Task: estimate the harmonic transition-state theory on r2SCAN+rVV10//rev-vdW-DF2 result for the reaction BH2OC(CF3)(CHC(CF3)(O))* → BHOC(CF3)(CHC(CF3)(O))* + H* on Ru(0001) (remark: the same calculation in rev-vdW-DF2 missed its lab check on barriers; DFT didn't follow the whole path).
Answer: log10 of the forward rate constant in s⁻¹ (200 °C) 11.7, log10 of the forward rate constant in s⁻¹ (300 °C) 11.9, log10 of the forward rate constant in s⁻¹ (400 °C) 12.0, log10 of the backward rate constant in s⁻¹ (300 °C, per site at unit coverages) 8.7 and log10 of the reaction probability per collision from the gas (300 °C) 0.0

Q: What does harmonic transition-state theory on optB88-vdW//rev-vdW-DF2 give for the reaction HI* → H* + I* on Mo(110) precovered with 6.2 I per nm² (1.12 nm² cell) (remark: the same calculation in rev-vdW-DF2 missed its lab check on clean surfaces' barriers)?
A: The log10 of the forward rate constant in s⁻¹ (200 °C) is 12.3, the log10 of the forward rate constant in s⁻¹ (300 °C) is 12.5, the log10 of the forward rate constant in s⁻¹ (400 °C) is 12.6 and the log10 of the backward rate constant in s⁻¹ (300 °C, per site at unit coverages) is -5.0.

Task: estimate the harmonic transition-state theory on optB88-vdW//rev-vdW-DF2 result for the reaction Rh(C2H4)2(Cp)* + O* → Rh(C2H4)2* + cyclo[CH(O)CHCHCHCH]* on Rh(111) (remark: the same calculation in rev-vdW-DF2 missed its lab check on barriers; the barrier may be too low, as DFT didn't follow the whole path; a lower minimum lies just before the saddle; only an estimate, as no saddle converged).
Answer: log10 of the forward rate constant in s⁻¹ (200 °C, per site at unit coverages) 6.4, log10 of the forward rate constant in s⁻¹ (300 °C, per site at unit coverages) 7.6 and log10 of the forward rate constant in s⁻¹ (400 °C, per site at unit coverages) 8.4

Task: estimate the harmonic transition-state theory on rev-vdW-DF2 result for the reaction Ir(MeCp)(chd)* → Ir(cyclo[C(CH2)CHCHCHCH])(chd)* + H* on Ir(111) precovered with 5.0 O per nm² (1.61 nm² cell, chd: 1,3-cyclohexadiene) (remark: this method missed its lab check on clean surfaces' barriers; may be too fast, as any rise to the separated fragments isn't counted).
Answer: log10 of the forward rate constant in s⁻¹ (200 °C) 5.4, log10 of the forward rate constant in s⁻¹ (300 °C) 6.7 and log10 of the forward rate constant in s⁻¹ (400 °C) 7.7